Calculated properties

formula & system & method & result & expt. \\
\hline
α-cristobalite silicon dioxide (100) & 5.0 Å slab & GGA-PBE & E_vac − E_CBM 2.8 eV & SiO2 (phase not stated): electron affinity 0.9 eV \\
4H-tin(IV) sulfide & two-dimensional (2D) nanosheet, 2L & PBE+D3(BJ) & cleaving energy 0.3 J m⁻² & - \\